Calculated properties

formula; space group; theory; E_f [eV/atom]; measured
Nd-Ir-In compound NdIrIn; No. 189; r²SCAN; -0.8; -
chalcopyrite CuInTe2; -; r²SCAN+rVV10; -0.3; formation enthalpy -107.1 kJ/mol